Computed values

* O-doped Σ9 (221)[1-10] symmetric tilt grain boundary in bcc Mo, most stable site, solute coverage of 1 atom per 0.89 nm²: r2SCAN meta-GGA shortest O-Mo distance from the solute 2.04 Å, Bader charge of the O solute -1.23 e, Voronoi volume of the O solute 11.8 Å³